Task: estimate the DFT (PBEsol) result for the (101) face of CoPd4Al5 [P4/mmm, #123] (5.8 Å thick film).
Answer: net magnetization 0.0 μ_B/atom